Simulation summary

At the hybrid DFT (HSE06) level, Tl₃InP₂Bi₂ in C2, no. 5 shows an enthalpy of mixing ΔH_mix from the I4̄2d end members In₂PBi and Tl₂PBi of 2.349 meV atom⁻¹.